Computed values

Calculations on Al2SbF (P-6m2, #187) with r²SCAN+rVV10 yield a near-Fermi-level density of states (DOS, window half-width ≈ 0.2 eV) of 0.387 states/eV per atom.
With LAK, we obtain for Ta3WN4 (Imm2, #44) a near-Fermi-level density of states (DOS, window half-width ≈ 0.2 eV) of 0.267 states/eV per atom.
With DFT-r2SCAN, we obtain for In5N2P3 (Cm, #8) a near-Fermi-level density of states (DOS, window half-width ≈ 0.2 eV) of 0.071 states/eV per atom.
Calculations on Li4Zn2PbSn (R-3m, #166) with DFT-PBE yield a near-Fermi-level density of states (DOS, window half-width ≈ 0.2 eV) of 0.318 states/eV per atom.